DFT results

Task: estimate the r2SCAN meta-GGA result for cubic La2CdO4 in No. 227.
Answer: formation energy -2.79 eV/atom

Q: What does r2SCAN meta-GGA give for niningerite (MgS)?
A: The lattice thermal conductivity along the a axis at room temperature from the Boltzmann transport equation with r2SCAN is 17.00 W/(m K), the component of the lattice thermal conductivity tensor along b at room temperature (DFT-r2SCAN, BTE) is 17.00 W/(m K), the κ_ph ∥ c (300 K, BTE, r2SCAN) is 17.00 W/(m K), the phonon MFP at 50% of cumulative κ_L at room temperature from the Boltzmann transport equation with r2SCAN is 18.1 nm, the average lattice thermal conductivity κ_L at room temperature without isotope scattering (Boltzmann transport equation, r2SCAN) is 17.92 W/(m K) and the fractional four-phonon contribution to the inverse lifetime of heat-carrying phonons at room temperature from Boltzmann transport theory at the r2SCAN level is 20.9 %.